We ran diffusion Monte Carlo on cohesion (with LDA's fixed nodes) on BaZnF4 [Cmc21] and found that its DMC cohesive energy is 4.52 eV per atom. We ran diffusion Monte Carlo on cohesion (with LDA's fixed nodes) on anti-Ruddlesden-Popper Ba4Sb2O [I4/mmm] and found that its DMC cohesive energy is 3.93 eV per atom. When MgP4 [P21/c] is calculated with diffusion Monte Carlo on cohesion (with LDA's fixed nodes), the DMC cohesive energy is 3.37 eV per atom. When K3SiTe3 [C2/m] is calculated with diffusion Monte Carlo on cohesion (with LDA's fixed nodes), the DMC cohesive energy is 3.07 eV per atom. When K2Zr(BO3)2 [R-3m] is calculated with diffusion Monte Carlo on cohesion (with LDA's fixed nodes), the DMC cohesive energy is 6.21 eV per atom. When CsNaB10O14(OH)4 [Pc] is calculated with diffusion Monte Carlo on cohesion (with LDA's fixed nodes), the DMC cohesive energy is 5.97 eV per atom. When BaAs2P [C2/m] is calculated with diffusion Monte Carlo on cohesion (with LDA's fixed nodes), the DMC cohesive energy is 3.50 eV per atom. When Sr2(O2)F2 [C2/m] is calculated with diffusion Monte Carlo on cohesion (with LDA's fixed nodes), the DMC cohesive energy is 4.91 eV per atom. We ran diffusion Monte Carlo on cohesion (with LDA's fixed nodes) on X2-Sc2SiO5 and found that its DMC cohesive energy is 6.868 eV per atom. When BaCa2P2 [P-3m1] is calculated with diffusion Monte Carlo on cohesion (with LDA's fixed nodes), the DMC cohesive energy is 3.81 eV per atom. We ran diffusion Monte Carlo on cohesion (with LDA's fixed nodes) on Sr2CaO3 [Fddd] and found that its DMC cohesive energy is 5.29 eV per atom. When Rb2Ba2O3 [R-3m] is calculated with diffusion Monte Carlo on cohesion (with LDA's fixed nodes), the DMC cohesive energy is 3.89 eV per atom. When BaSO4 [Pnma] is calculated with diffusion Monte Carlo on cohesion (with LDA's fixed nodes), the DMC cohesive energy is 5.09 eV per atom. Measurements on it find a cohesive energy of 2929 kJ/mol (298 K, standard enthalpy of atomisation). When hexagonal Li3P [P63/mmc] is calculated with diffusion Monte Carlo on cohesion (with LDA's fixed nodes), the DMC cohesive energy is 2.84 eV per atom. We ran diffusion Monte Carlo on cohesion (with LDA's fixed nodes) on CaSc2F8 [I-42m] and found that its DMC cohesive energy is 5.80 eV per atom. When MgBeSe2 [I-42d] is calculated with diffusion Monte Carlo on cohesion (with LDA's fixed nodes), the DMC cohesive energy is 3.74 eV per atom. We ran diffusion Monte Carlo on cohesion (with LDA's fixed nodes) on SbAsTe3 [C2/m] and found that its DMC cohesive energy is 2.58 eV per atom. When CaMgTe2 [R-3m] is calculated with diffusion Monte Carlo on cohesion (with LDA's fixed nodes), the DMC cohesive energy is 3.54 eV per atom. We ran diffusion Monte Carlo on cohesion (with LDA's fixed nodes) on weberite-type Na2Te2O7 and found that its DMC cohesive energy is 3.53 eV per atom. When Sr2NI [R-3m] is calculated with diffusion Monte Carlo on cohesion (with LDA's fixed nodes), the DMC cohesive energy is 3.73 eV per atom. When alpha-As2Te3 is calculated with diffusion Monte Carlo on cohesion (with LDA's fixed nodes), the DMC cohesive energy is 2.592 eV per atom. In experiments on it, the cohesive energy is 2.64 eV per atom (heats of formation). When β-TeI [C2/m] is calculated with diffusion Monte Carlo on cohesion (with LDA's fixed nodes), the DMC cohesive energy is 1.844 eV per atom. When Ca2NCl [R-3m] is calculated with diffusion Monte Carlo on cohesion (with LDA's fixed nodes), the DMC cohesive energy is 4.25 eV per atom. We ran diffusion Monte Carlo on cohesion (with LDA's fixed nodes) on K2TeBr4 [I4/mmm] and found that its DMC cohesive energy is 2.68 eV per atom. When Ba4AsBr5 [Immm] is calculated with diffusion Monte Carlo on cohesion (with LDA's fixed nodes), the DMC cohesive energy is 4.06 eV per atom. When BaAl(BO3)F2 [P-62c] is calculated with diffusion Monte Carlo on cohesion (with LDA's fixed nodes), the DMC cohesive energy is 6.15 eV per atom. When Ba2CaTeO6 [Fm-3m] is calculated with diffusion Monte Carlo on cohesion (with LDA's fixed nodes), the DMC cohesive energy is 4.99 eV per atom. We ran diffusion Monte Carlo on cohesion (with LDA's fixed nodes) on Ca3P4 [Fdd2] and found that its DMC cohesive energy is 3.71 eV per atom. When Ca2AsI [R-3m] is calculated with diffusion Monte Carlo on cohesion (with LDA's fixed nodes), the DMC cohesive energy is 3.62 eV per atom. We ran diffusion Monte Carlo on cohesion (with LDA's fixed nodes) on ScI3 [R-3] and found that its DMC cohesive energy is 3.40 eV per atom. Experimentally, it has a cohesive energy of 3.23 eV per atom (heats of formation). When Na2Te [Fm-3m] is calculated with diffusion Monte Carlo on cohesion (with LDA's fixed nodes), the DMC cohesive energy is 2.69 eV per atom. When Na2Te (Fm-3m) is measured, the cohesive energy is 2.52 eV per atom (heats of formation). We ran diffusion Monte Carlo on cohesion (with LDA's fixed nodes) on Ca5Se4S [Immm] and found that its DMC cohesive energy is 4.55 eV per atom.